Simulation summary

crystal & functional & calculated bandgap energy [eV] & measured \\
\hline
wurtzite-stannite copper zinc tin selenide & HSE06 & 0.72 & Cu2ZnSnSe4 (kesterite, I-4): band gap 1.05 eV (direct, at zone centre, diffuse reflectance and transmission) \\